Simulation summary

amorphous HfO₂ with 6.7 OH groups/nm², C atom (in C11H24HfN3; bonded to H, 2 C and Hf; one of 5 alike) of reacted HfCp(NMe2)3 (split into C9H17HfN2 (on O) and C2H7N (with H from the slab, with no bond to the surface)), θ = 0.84 nm⁻² by PBEsol ΔSCF on r2SCAN+rVV10 geometries (remark: its lab check passed, but had no case like this; one small patch, and a learned potential made the glass; other products may be lower) → C 1s binding energy (referenced to the vacuum level of the adsorbate-free surface, calibrated to one measured line) 288.31 eV
the gas-phase reaction Al(C2H5)Br2 → Al(CH2)Br2 + CH3 by optB88-vdW//PBE0-D3(BJ) (remark: not checked against measurements) → reaction enthalpy Δ_rH at T = 298 K 338.2 kJ mol⁻¹
reaction 5/2 AlH3(N(CH3)3)(g) + 1/2 [RuF5]2(g) → Ru(s) + 5/2 AlHF2(g) + 5/2 N(CH3)3(g) + 5/2 H2(g) by optB88-vdW//rev-vdW-DF2 (remark: this method missed its lab check, putting depositions too far uphill) → electronic energy change of the reaction, ΔE -8.72 eV, ΔG at 200 °C with each gas at 1 bar -12.01 eV, ΔG at 300 °C with each gas at 1 bar -12.64 eV, ΔG at 400 °C with each gas at 1 bar -13.26 eV
aluminum (Al) (Fm3̄m), Hᵢ defect, ground-state site, H source gas: H₂ by RPBE on rescaled r2SCAN geometries → E_sol (no ZPE) 0.93 eV, solution energy E_sol with r²SCAN ZPE 0.97 eV
HfSiO₄ in the amorphous state, reaction Si-O + H2 → Si-H + H-O of one molecule with one Si-O bond, at one 1.59 Å bond picked for a low transition state, with the attacked Si bonded to 4 O, and the leaving O to 1 Si and 1 Hf at an angle of 103° to the bond, in the product by r2SCAN+rVV10 (remark: a learned potential made the glass; other bonds change too; the attacked bond doesn't fully break) → Bader charge on Si at the site of attack 3.18 e, net Bader charge on the departing O -1.44 e, QTAIM charge of the molecule's attacking H atom -0.68 e, AIM charge on the hydrogen atom being transferred 0.69 e
CNH₂(a) → NH₂(a) + C(a), CoAl(110), Al/Co termination by harmonic transition-state theory on RPBE//rev-vdW-DF2 → base-10 logarithm of the forward reaction rate constant in s⁻¹ at 200 °C -3.4, base-10 logarithm of the forward reaction rate constant in s⁻¹ at 300 °C -0.5, base-10 logarithm of the forward reaction rate constant in s⁻¹ at 400 °C 1.5, lg(k_rev/s⁻¹) at 300 °C, site-normalised, unit coverages 5.4
amorphous SiO₂ with 4.1 OH/nm², reaction Ru(C6H6)(chd) → Ru(C6H6)* + chd (Ru(C6H6)(chd) = (benzene)(1,3-cyclohexadiene)ruthenium) at a full inhibitor layer of acetic acid (bound by AcOH + OH* → C2H3O2* + H2O; 3.4 per nm²), less one molecule per cell,, 1.45 nm² supercell by rev-vdW-DF2//r2SCAN+rVV10 (remark: not checked against measurements; from a constrained structure, not a true saddle; one patch of a glass that a learned potential made; the constraint may raise the top; the slab has a lower form; the true top may be higher) → ΔE‡ relative to the separated reactants 2.54 eV, E_TS − E_IS, with the adsorbed state as initial state (IS) 3.22 eV, inhibitor-induced shift in transition-state energy (inhibited minus uninhibited surface, each at its best site) 1.82 eV
a single Cu adatom at a B step (with a triangular microfacet), with Co in every second site of its edge, of Cu(111) by transition-state theory on RPBE with PBEsol's prefactor (remark: the same calculation in r2SCAN+rVV10 missed its lab check on barriers; the added element's arrangement is assumed) → ledge-diffusion hop rate per path along the step bottom at 25 °C 1.6e+07 s⁻¹, ledge-diffusion hop rate per path along the step bottom at 100 °C 1.7e+08 s⁻¹, ledge-diffusion hop rate per path along the step bottom at 250 °C 2.6e+09 s⁻¹, ledge-diffusion hop rate per path along the step bottom at 400 °C 1.2e+10 s⁻¹
Pt (111), bare, reaction MoCl5 → MoCl5* (between the inhibitors) at a full inhibitor layer of trimethoxy(propyl)silane (bound by Si(nPr)(OMe)3 → SiC6H15O3* + ½ H2; 1.8 per nm²), 1.67 nm² supercell by optB88-vdW//r2SCAN+rVV10 (remark: not checked against measurements; the adsorbed precursor is ionized, so this holds only at about one per cell; the inhibitors move aside, over an unknown barrier; the top may be a constrained point on the way into the layer) → E_TS − E_IS, with the adsorbed state as initial state (IS) 0.45 eV
isolated system of one neutral krypton atom and one neutral antimony atom, lowest electronic state found, relative to the separated-atom limit by scalar-relativistic CCSD(T) (remark: not checked against measurements) → V(r = 1.5 Å) 36.06 eV, V(r = 1.6 Å) 25.34 eV, V(r = 1.8 Å) 12.71 eV, V(r = 2 Å) 6.671 eV, V(r = 2.2 Å) 3.805 eV, V(r = 2.4 Å) 2.468 eV
Mo (Im-3m), S trapped at a vacancy by RPBE on rescaled r2SCAN geometries (remark: not checked against measurements) → base-10 logarithm of the number of vacancies per host atom needed to bind half of the sulfur atoms at 100 °C -73.2, base-10 logarithm of the number of vacancies per host atom needed to bind half of the sulfur atoms at 400 °C -41.3, base-10 logarithm of the number of vacancies per host atom needed to bind half of the sulfur atoms at 800 °C -26.5
bare (111)-oriented rhodium surface, O atom (bonded to C, and to Rh of the surface) of intact adsorbed EtCOOH, θ = 1.01 nm⁻² by PBEsol ΔSCF on r2SCAN+rVV10 geometries (remark: its lab check passed, but had no case like this) → O 1s core-electron binding energy (CEBE) from E_F on a scale anchored to one measured line 532.13 eV
NiSi (Pnma), interstitial F, another low site, F takes a site of Si and pushes that atom out, F next to 1 Si and 2 Ni, host Si displaced off the lattice sites, 0.64 Å from the nearest ideal Si site by r2SCAN → net Bader charge of fluorine -0.91 e, Bader atomic volume of fluorine 9.1 Å3
self-trapped holes (a peroxide at charge +2) in amorphous In-Ga oxide (In:Ga = 3:1), on atoms within a few Å of an O site at the top of the valence band, originally bonded to In at 2.03 Å, In at 2.05 Å, In at 2.21 Å by HSE06 (remark: a learned potential made the glass; not checked against measurements, and a related check on crystals missed; one site in one model) → trap depth E_c − E_t (2+/0) 1.18 eV, trap level E_t − E_v (2+/0) 1.08 eV
indium(III) phosphide (InP), Bi(In) defect by r2SCAN+rVV10 → Bader charge of the Bi atom in charge state +2 0.82 e, Bader charge of the Bi atom in charge state +1 0.83 e, Bader charge of the Bi atom in charge state 0 0.85 e
Y-doped wurtzite AlN with Y on 50% of cation sites, zero stress, one Al₂₄Y₂₄N₄₈ special quasirandom structure (SQS) by r2SCAN (remark: the same calculation in r2SCAN+rVV10 missed its lab check) → electromechanical coupling coefficient k_t² 20.7 %